Calculated properties

monoclinic Li₄CdN₂ in C2/m, under biaxial strain of +1.2% in the (0001) plane
functional: r2SCAN+D4
remark: doubtful
589 nm extinction coefficient: 0.223

tetragonal TaP in I4₁md, under biaxial strain of +3% in the (100) plane
functional: r²SCAN
remark: doubtful: two programs disagree under PBEsol
589 nm extinction coefficient: 2.336

monoclinic Mg₂GeO₄ in C2/m, lattice parameters set to Mg₂SnO₄ values
functional: CAM-B3LYP
589 nm extinction coefficient: 0.000

tetragonal W₃MoO₁₂ in I4mm
functional: PBEsol
remark: doubtful
589 nm extinction coefficient: 0.516

tetragonal Pb₃CdSe₄ in I4/mmm
functional: GW (G₀W₀@r2SCAN)
remark: doubtful
589 nm extinction coefficient: 0.685

tetragonal Ag₃CuS₂ in I4₁/a, under biaxial strain of +1.6% in the (001) plane
functional: PBEsol
remark: doubtful: two programs disagree under PBEsol
589 nm extinction coefficient: 1.270

orthorhombic In₅GaAs₃Sb₃ in Pmm2
functional: PBEsol
remark: doubtful
589 nm extinction coefficient: 1.617

In4Al2Sb3As3 in P-4m2
functional: M08-HX
remark: doubtful
589 nm extinction coefficient: 0.000

cubic W₃Pb in Pm-3n, under biaxial strain of +1.5% in the (111) plane
functional: r²SCAN
remark: doubtful: two programs disagree under PBEsol
589 nm extinction coefficient: 3.088

orthorhombic InS in Pnnm
functional: HSE06
remark: doubtful
589 nm extinction coefficient: 0.000

monoclinic Mg₂Pb₂S₂TeSe in Pm
functional: HSE06
remark: doubtful: two programs disagree under PBEsol
589 nm extinction coefficient: 0.001

Cr3Si-type Mo₃Si
functional: PBEsol
remark: doubtful: two programs disagree under PBEsol
589 nm extinction coefficient: 3.359

orthorhombic In₂GaP₂As in Immm, under an applied pressure of 5 GPa
functional: r²SCAN
remark: doubtful
589 nm extinction coefficient: 1.642

SnAsS3 in C2/m
functional: TASK
remark: doubtful
589 nm extinction coefficient: 0.003
optical constant n at 193 nm: 1.701

orthorhombic GeS in Pnma, +5.4% shear deformation between [010] and [001]
functional: rev-vdW-DF2
remark: doubtful
589 nm extinction coefficient: 1.053

orthorhombic Hf₂B₃ in Cmcm
functional: r²SCAN
remark: doubtful: two programs disagree under PBEsol
589 nm extinction coefficient: 2.359
193 nm extinction coefficient: 1.986

SnCdSSe in P2/m
functional: HLE17
remark: doubtful
589 nm extinction coefficient: 1.162

orthorhombic InGa₃PSb₃ in Amm2, under biaxial strain of -1.5% in the (100) plane
functional: PBE0
remark: doubtful
589 nm extinction coefficient: 0.189

Zn3CrO6 in R3
functional: PBEsol
remark: doubtful: two programs disagree under PBEsol
589 nm extinction coefficient: 1.243

Tl2GeClBr3 in Immm
functional: rSCAN
remark: doubtful
589 nm extinction coefficient: 0.205
optical constant n at 193 nm: 1.338

trigonal InAl₂N₂As in P3m1, lattice parameters set to GaAl₂N₂As values
functional: PBEsol
589 nm extinction coefficient: 1.870
optical constant n at 193 nm: 1.653
193 nm extinction coefficient: 1.819

tetragonal CoRu₃Cu₄ in P4mm
functional: PBEsol
remark: doubtful: two programs disagree under PBEsol
589 nm extinction coefficient: 5.205
193 nm extinction coefficient: 1.966

monoclinic Ca₄Al₂Ge₂AsP in Pm, lattice parameters set to Sr₄Al₂Ge₂AsP values
functional: HSE06
remark: doubtful
589 nm extinction coefficient: 1.075

Zn8SeTe7 in Pmm2
functional: BEEF-vdW
remark: doubtful
589 nm extinction coefficient: 0.249
193 nm extinction coefficient: 2.499